{"compound": "tetragonal K2CdZrO4", "space_group": "I-4", "method": "HSE", "remark": "doubtful: it relaxed to a cell whose proportions differ from the given one's by over 8%", "E_form [eV per atom]": -2.12}
{"compound": "tetragonal TaMo2Ga", "space_group": "P4/mmm", "method": "GGA-PBEsol", "E_form [eV per atom]": -0.08}
{"compound": "trigonal MgHg7SSe7", "space_group": "P3m1", "method": "LDA", "remark": "doubtful: it includes the strain energy of another functional's geometry", "E_form [eV per atom]": -0.33}
{"compound": "trigonal Ge2In2STe4", "space_group": "P-3m1", "method": "SCAN+rVV10", "remark": "doubtful: the cell isn't fully relaxed", "E_form [eV per atom]": -0.19}
{"compound": "MnIrRhSn", "space_group": "Pmmm", "method": "GGA-PBEsol", "remark": "not the ground state", "E_form [eV per atom]": -0.21}
{"compound": "LuIr2", "space_group": "Fd-3m", "method": "GGA-PBEsol", "E_form [eV per atom]": -0.77}
{"compound": "Hf2BC", "space_group": "Amm2", "method": "GGA-PBEsol", "E_form [eV per atom]": -0.54}
{"compound": "orthorhombic HfTi2In", "space_group": "Pmmm", "method": "PET-MAD-S 1.6 (machine-learned potential)", "E_form [eV per atom]": -0.12}
{"compound": "rhombohedral SrCaAuGa", "space_group": "R3m", "method": "GGA-PBEsol", "E_form [eV per atom]": -0.53}
{"compound": "orthorhombic Ba2Ti3MnAs4O2", "space_group": "Fmmm", "method": "GGA-PBEsol", "E_form [eV per atom]": -1.49}
{"compound": "orthorhombic Zr2NiSb", "space_group": "Amm2", "method": "r²SCAN", "E_form [eV per atom]": -0.60}
{"compound": "cubic Pd2AgSn", "space_group": "Fm-3m", "method": "GGA-PBEsol", "E_form [eV per atom]": -0.41}
{"compound": "tetragonal Al3PAs2", "space_group": "I-4m2", "method": "LDA", "remark": "doubtful: it includes the strain energy of another functional's geometry", "E_form [eV per atom]": -0.53}
{"compound": "orthorhombic Ga3AlN2Sb2", "space_group": "Cmm2", "method": "r2SCAN-L", "E_form [eV per atom]": -0.07}
{"compound": "trigonal ZrSn3S6Te2", "space_group": "P3m1", "method": "HSE06+D3(BJ)", "E_form [eV per atom]": -0.73}
{"compound": "orthorhombic LiCd2InTe2Se2", "space_group": "Fmm2", "method": "PET-MAD-S 1.6+D3(BJ) (machine-learned potential)", "E_form [eV per atom]": -0.77}
{"compound": "WNbMo3", "space_group": "R3m", "method": "LAK", "E_form [eV per atom]": -0.06}
{"compound": "trigonal Hg3Zn5S5Se3", "space_group": "P3m1", "method": "GGA-PBEsol", "E_form [eV per atom]": -0.52}
{"compound": "trigonal Hf2N", "space_group": "P-3m1", "method": "TM", "E_form [eV per atom]": -1.34}
{"compound": "rhombohedral Ge5C3", "space_group": "R3m", "method": "r²SCAN", "E_form [eV per atom]": 0.48}
{"compound": "hexagonal Ag3AlB8", "space_group": "P6/mmm", "method": "PET-OMAD-S (machine-learned potential)", "E_form [eV per atom]": 0.35}
{"compound": "orthorhombic Nb5Ge", "space_group": "Cmmm", "method": "LDA", "remark": "doubtful: it includes the strain energy of another functional's geometry", "E_form [eV per atom]": -0.16}
{"compound": "orthorhombic PtAu", "space_group": "Pmmn", "method": "MS2", "E_form [eV per atom]": 0.06}
{"compound": "rhombohedral Hg3CdSSe3", "space_group": "R3m", "method": "SevenNet-l3i5 (machine-learned potential)", "E_form [eV per atom]": -0.14}